{"compound": "gaseous IrI(CO)3", "system": "name: tricarbonyliodoiridium", "method": "ωB97X-D3(BJ)", "largest carbon–iridium–iodine bond angle [°]": 180}